First-principles data

According to r2SCAN+rVV10, Cs$_{3}$Nd$_{2}$TbTe$_{6}$ [C2/m, monoclinic] has a volume per atom of 40.4 Å3/atom. According to r²SCAN, HfCo$_{4}$B$_{4}$ [P4$_{2}$/n, tetragonal] has a nearest-neighbour spacing d(B–B) of 1.77 angstrom, a Co–B nearest-neighbor distance of 1.99 angstrom and a Hf–B nearest-neighbor distance of 2.74 angstrom. According to r²SCAN, LaZn$_{2}$Sn$_{2}$ [I4/mmm, tetragonal] has a width of the hyperbolic region of 0.34 eV and an average interband ε₂ between 800 and 2500 nm of 43. According to r²SCAN, Y$_{2}$ScAl [Imm2, orthorhombic] has a free-carrier plasma frequency of 2.87 eV, a Fermi-surface rms average of v$_{F}$ of 2.97 ×10⁵ m/s, a product of resistivity and mean free path of 18.7 ×10⁻¹⁶ Ω m², a ħω_p,min of 2.34 eV, an ω$_{p}$,max of 3.23 eV and a resistivity–mean free path product along the best axis of 15.7 ×10⁻¹⁶ Ω m². At the r²SCAN level, GdNiAl$_{4}$ [Cmcm, orthorhombic] shows a (ρλ)_max (worst transport axis) of 44.0 ×10⁻¹⁶ Ω m². According to r2SCAN+rVV10, C$_{8}$H$_{12}$FeKN$_{8}$ [C2/c, monoclinic] has a m$_{e}$* (DOS) of 10 m₀, a N$_{c}$ at 300 K of 8.1e+20 cm⁻³, a CB1–CB2 separation within the CBM spin channel of 0.00 eV, an E$_{CBM}$(opposite spin) − E$_{CBM}$ of 3.23 eV, a hole eff. mass of 17 m₀ and a hole density-of-states effective mass of 7.8 m₀. According to r2SCAN+rVV10, C16H14O10 [P-1] has a hull distance of 139 meV/atom, an E$_{coh}$ of 5.19 eV/atom and a density ρ of 1.72 g/cm³. At the r²SCAN level, InPt2Dy [P63/mmc] shows a volume per atom of 20.1 Å3/atom. At the r²SCAN level, NiAl$_{2}$Si$_{2}$ [Immm, orthorhombic] shows a L* (CIELAB colour) of 78, a CIELAB a* of 0.00, a CIE b* of -2 and a metric chroma C*$_{ab}$ of 2. According to r²SCAN, V$_{2}$GeN [P6$_{3}$/mmc, hexagonal] has a V 3d partial density of states at the Fermi level per eV per V atom of 0.72, a Ge 4s partial density of states at the Fermi level per eV per Ge atom of 0.012, a Ge 4p partial density of states at the Fermi level per eV per Ge atom of 0.12 and a N 2p partial density of states at the Fermi level per eV per N atom of 0.056. According to r2SCAN+SOC, SnN2S2 [C2/m] has a spin splitting ΔE$_{VB}$ of 0.00 meV, a valence-band spin-splitting constant of 0.00 eV Å, a spin splitting of the conduction band of 0.00 meV and a conduction-band spin-splitting coefficient α of 0.00 eV Å. At the r2SCAN+rVV10 level, BaHgUBr$_{6}$ [P-31c, trigonal] shows a magnetic moment at the U site of 1.98 Bohr magnetons.